crystal, case, functional, mean separation of the defect's hydrogen atom from 2 neighbouring aluminum atoms [Å]
theta-aluminum(III) oxide, "complex formed by a Ga dopant on an Al site and an interstitial H atom, q = -1, point group C1", RPBE at r2SCAN's lattice, 1.614